Computed values

Within r²SCAN, Sc5Rh6Cu (Immm) (remark: metallic, and in good metals electrons carry most of the heat) is found to have a bulk over shear modulus of 2.58, a longitudinal sound speed of 5.44 km/s, a transverse sound speed of 2.75 km/s, a mean sound speed of 3.08 km/s, a Debye temperature of 366 K and a minimum lattice thermal conductivity of 0.97 W/(m K).
manganese iron oxide (Mn$_3$Fe$_2$O$_8$) (C2/m) was studied in r²SCAN+U, where its mean Bader charge (Mn) equals 1.99 e, its mean Bader charge (Fe) equals 1.56 e and its mean Bader charge (O) equals -1.14 e.
Within r²SCAN+rVV10, C$_{16}$H$_{11}$NOS$_2$ (P$\bar{1}$) is found to have an electrons per atom (filled shells, C 2p) of 2.8, a band centre from the valence band top (filled shells, C 2p) of -4.53 eV, an electrons per atom (filled shells, H 1s) of 0.7, a band centre from the valence band top (filled shells, H 1s) of -5.55 eV, an electrons per atom (filled shells, O 2p) of 4.5 and a band centre from the valence band top (filled shells, O 2p) of -3.68 eV.
rubidium beryllium antimonide (Rb$_4$BeSb$_2$) (R$\bar{3}$m) was studied in HSE06, where its calculated band gap equals 1.59 eV.
BaSrPdAu (Amm2) was studied in r²SCAN, where its volume equals 30.3 Å³/atom.
lanthanum scandium indium oxide (La$_2$ScInO) (P4/mmm) was studied in r²SCAN, where its quadrupole coupling size (Sc) equals 32.5 MHz, its highest NQR line (Sc) equals 6.96 MHz, its field gradient Vzz (In) equals -6.69 ×10²¹ V/m², its field gradient's asymmetry (In) equals 0.00, its quadrupole coupling size (In) equals 125 MHz and its highest NQR line (In) equals 20.8 MHz.
KGeH3 (P21/m) was studied in r²SCAN, where its volume equals 16.8 Å³/atom.
Within r²SCAN, VCoRuIr intermetallic (Pmmm) is found to have a states at the Fermi level per eV per atom of its element (V 3d) of 0.57, a states at the Fermi level per eV per atom of its element (Co 3d) of 1.06, a states at the Fermi level per eV per atom of its element (Ru 4d) of 1.01 and a states at the Fermi level per eV per atom of its element (Ir 5d) of 0.59.